DFT results

1. TlSbF6 [R-3]: DFT (PBEsol) CBM effective mass 0.98 m_0
2. K2LiGaF6 [Fm-3m], at 7.5 GPa: HSE06 hybrid DFT CBM effective mass 0.66 m_0